Compound, Space group, Theory, Theoretical energy gap [eV]
Fe2Co3PdPt, Cm, HISS, 0.00